Computed values

Calculations on Ni3Fe (space group R-3m) with LAK yield a total magnetic moment per atom of 1.3 μB/atom. When Ni3Fe (Cu3Au type, Pm-3m) is measured, the saturation moment per atom is 1.2 μB (0 K, ordered state).